DFT results

Task: estimate the HSEsol result for the (1 0 0) facet of tetragonal Ta8Rh [I4/mmm, tetragonal] (9.7 Å thick film) (remark: doubtful: it includes the strain energy of another functional's geometry).
Answer: surface formation energy 3.4 J/m²

Task: estimate the GGA-PBEsol result for the (1 1 0) facet of Heusler MnFe2Ge (6.0 Å thick film) (remark: doubtful).
Answer: surface formation energy 2.4 J/m²

Task: estimate the MACE-MPA-0 (machine-learned potential) result for the (101) surface of Mg4FeRh5 [P4/mmm] (12.0 Å film).
Answer: surface formation energy 1.9 J/m²

Q: What does HSE06 give for the (010) surface of Mg5SSe4 [Immm] (10.8 Å film)?
A: The surface formation energy is 0.4 J/m².

Task: estimate the GGA-PBEsol result for the (100) surface of ScCuOS [P4/nmm] (12.6 Å film).
Answer: surface formation energy 0.9 J/m²

Q: What does PET-OMAD-S (machine-learned potential) give for the (0 1 0) facet of monoclinic Cd2Hg2ZnS5 [Cm, monoclinic] (4.1 Å thick film)?
A: The surface formation energy is 0.3 J/m².

Task: estimate the BEEF-vdW result for the (11-20) facet of rhombohedral Ga3AlP2Sb2 [R3m, rhombohedral] (6.1 Å thick film) (remark: doubtful: it includes the strain energy of another functional's geometry).
Answer: surface formation energy 0.5 J/m²

Task: estimate the EAM (force field) result for the (11-20) facet of rhombohedral Ag3Cu2Al2 [R3m, rhombohedral] (7.0 Å thick film).
Answer: surface formation energy 1.2 J/m²